DFT results

Sc₅Ta₂N₈ [Immm, no. 71] by r2SCAN => formation enthalpy -1.85 eV per atom
CrICl [Cm, no. 8] by r2SCAN+U+rVV10 => net spin moment 0.00 μ_B/atom
YPtAsO₆ [P3̄1c, no. 163] by r2SCAN => crystal density 7.08 g/cm^3, formation energy with respect to competing phases 51 meV/atom, atomisation energy per atom 5.21 eV per atom
KCaVO₄ [Pnma, no. 62] by r2SCAN => net spin moment 0.00 μ_B/atom
MnCo₂ [P3̄m1, no. 164] by r2SCAN => equilibrium crystal shape (ECS) elongation 1, equilibrium morphology flatness 1.11, Wulff area fraction of the main facet family 27 %, Wulff-shape surface energy Σγ_hkl A_hkl/ΣA_hkl 2.20 J/m^2, E_form (5 nm NP) 0.159 eV per atom, sphericity of the Wulff shape 0.97
CrSi2-type NbGe₂ by revTPSS => crystal density 8.32 g/cm^3, DOS at EF 0.50 per eV per atom [experiment: density 8.295 g/cm³ (CrSi2 type, X-ray density)]
Fe(NO3)F [Pna21] by r2SCAN+U+rVV10 => volume 12.9 Å³ per atom
TiW₇Si₁₃N₂₈ [R3, no. 146] by r2SCAN => bulk modulus K 106 GPa